Computed values

crystal & space group & system & functional & remark & result & measured \\
\hline
cubic BaCl2 & Fm-3m & - & DFT-PBE & - & formation energy -2.63 eV per atom & BaCl2 (α, Pnma): formation enthalpy -2.966 eV/atom (298.15 K, solution calorimetry) \\
(010) Al1 As5 Ga4 surface & Cm & thickness t = 8.0 Å & PET-OMat-S (machine-learned potential) & - & surface energy 0.58 J/m² & - \\
Ga1 S1 Se1 Tl1 & - & neutral Tl on the Ga site in a sheet, supercell of 36 atoms & DFT-PBE & - & height between the outermost atoms 5.459 Å; mean outward shift of the defect site's first shell of neighbours 0.531 Å; largest shift of a host atom 1.504 Å & - \\
Hf3As2S3 & P-62m & neutral As vacancy, 24-atom cell & DFT-PBE & doubtful: the average over energy may be far from the value at the Fermi level itself, and can even change the other way & density of states within about 0.4 eV of the Fermi level 0.229 states/eV per atom & - \\
Mo1 Te4 W1 & Pmn21 & - & PBE+D3(BJ) & - & formation energy -0.18 eV per atom & - \\
K3Na & Fm-3m & - & DFT-PBEsol & - & bulk modulus 4 GPa & - \\
As4 Sc3 Th1 & Pm-3m & - & PBEsol+SOC & - & density of states within about 0.4 eV of the Fermi level 0.292 states/eV per atom & - \\
Cu3 S2 Se2 Ta1 & Cmm2 & - & PET-OMat-S (machine-learned potential) & - & volume 22.2 Å³ per atom & - \\
Nb6BiSb & Pm-3 & - & DFT-r2SCAN & - & density of states within about 0.4 eV of the Fermi level 0.484 states/eV per atom & - \\
Al1 As2 Ga1 & Cm & - & MACE-MPA-0 (machine-learned potential) & - & energy of mixing from GaAs and AlAs in the P63mc structure -1.861 meV/atom & - \\
SnPtSSe3 & Pm & neutral Pt-on-Se antisite (site 3 of 6), 24-atom cell & rev-vdW-DF2 & - & largest shift of a host atom 0.315 Å & - \\
LaNi2As2 & Cmme & Zn substituting for Ni (4-fold site), 1 in 12 & AM05 & doubtful: it includes the strain energy of another functional's geometry & substitution energy 0.48 eV & - \\